NbWSi4 [Cmmm], (100) surface, 6.8 Å film | r2SCAN meta-GGA | average DOS within approximately ±0.2 eV of the Fermi level 0.756 states/eV per atom
CoNiAl2, (110) surface slab, about 8 Å thick | BLYP | average DOS within approximately ±0.2 eV of the Fermi level 0.619 states/eV per atom
tetragonal VCoCu(100) [No. 107], 7.5 Å film | GGA-PBE | average DOS within approximately ±0.2 eV of the Fermi level 1.060 states/eV per atom | spin polarization near the Fermi level -8.26 % | largest on-site spin moment 1.226 μ_B
SiGeC2 [P4/mmm], (110) surface, 6.4 Å film | GGA-PBE (remark: doubtful) | average DOS within approximately ±0.2 eV of the Fermi level 0.414 states/eV per atom
orthorhombic ZrTi2N3(001) [No. 71], 13.8 Å film | r2SCAN meta-GGA | average DOS within approximately ±0.2 eV of the Fermi level 0.368 states/eV per atom
W3Mo2, (100) film, about 13 Å thick ({211} on the underlying cubic axes) | GGA-PBE | average DOS within approximately ±0.2 eV of the Fermi level 0.769 states/eV per atom
trigonal TiSTe [No. 156] | rVV10 (remark: doubtful) | average DOS within approximately ±0.2 eV of the Fermi level 0.396 states/eV per atom
orthorhombic PdSi(001), 15.2 Å film | GGA-PBE | average DOS within approximately ±0.2 eV of the Fermi level 0.370 states/eV per atom
bcc In(110), 21.5 Å film | PBEsol+SOC | average DOS within approximately ±0.2 eV of the Fermi level 0.454 states/eV per atom
PdNiSi2 [P21/m] | GGA-PBE | average DOS within approximately ±0.2 eV of the Fermi level 0.326 states/eV per atom
epsilon-Ag3Sn(100) [No. 59], 11.9 Å film | PBE+D3 | average DOS within approximately ±0.2 eV of the Fermi level 0.281 states/eV per atom
tetragonal Ta2W2TiC5(110) [No. 139], 8.8 Å film | GGA-PBEsol | average DOS within approximately ±0.2 eV of the Fermi level 0.450 states/eV per atom